Computed values

Ba4Pd2CuZn (P-6m2)
functional: r²SCAN+rVV10
formation energy: -0.36 eV atom⁻¹

Ge2 La1 Pd1 Zn1 (#119)
functional: DFT-r2SCAN
formation energy: -0.77 eV atom⁻¹

Cu4 S16 Zr7 (#160)
functional: DFT-r2SCAN
formation energy: -1.46 eV atom⁻¹

Ag2 Te3 (#166)
functional: r²SCAN+rVV10
formation energy: 0.01 eV atom⁻¹

FeC4PH12Br4 (#216)
functional: r²SCAN+rVV10
formation energy: -0.40 eV atom⁻¹

Au6 Cu2 Zn1 (#136)
functional: DFT-r2SCAN
formation energy: -0.09 eV atom⁻¹

Co3 Cu1 Ge4 La2 (#115)
functional: DFT-r2SCAN
formation energy: -0.54 eV atom⁻¹

NbP2O7 (Pca21)
functional: DFT-r2SCAN
formation energy: -2.47 eV atom⁻¹

Cl1 Np1 O2 (#11)
functional: r²SCAN+rVV10
formation energy: -2.87 eV atom⁻¹

As1 Ni3 P1 (#14)
functional: DFT-r2SCAN
formation energy: -0.36 eV atom⁻¹

Br1 O2 Rb5 (#63)
functional: r²SCAN+rVV10
formation energy: -1.29 eV atom⁻¹

Ba1 Bi2 Pd5 (#71)
functional: DFT-r2SCAN
formation energy: -0.41 eV atom⁻¹